Crystal  Case  Functional  Remark  Segregation energy from a substitutional site in bulk Ru (negative if bound) [eV]
Ta at the (10-11)[1-210] symmetric tilt grain boundary in hcp Ru  substituting for Ru 2.3 Å from the boundary plane, one solute atom per 0.66 nm²  r2SCAN meta-GGA  this method missed its lab check  -0.11